{"formula": "monoclinic zirconium dioxide", "sg": "P2₁/c", "case": "point defect Be_Zr, charge -1, spin 1/2, about C1 symmetry, nucleus: Zr with 7 O at 2.03 to 2.38 Å, 2.12 Å from the atom with the most spin", "xc": "PBEsol on HSE06 geometries", "remark": "this charge is never the stable one; the isotropic part lacks core polarization", "Zr-91 spin-dipolar hyperfine constant A_dip (A∥ = A_iso + 2A_dip) [MHz]": -2.01}